r2SCAN gives ordered HgSn<sub>0.5</sub>Si<sub>0.5</sub>As<sub>2</sub> in I-4 an average sound velocity v<sub>m</sub> of 2.30 km/s, a highest acoustic velocity v<sub>max</sub> over all propagation directions of 4.09 km/s, a minimum acoustic velocity v<sub>min</sub> over all propagation directions of 1.63 km/s, a polycrystalline acoustic impedance of 25.7 MRayl and a Cahill's glass limit of the phonon thermal conductivity at 300 K of 0.48 W/m·K.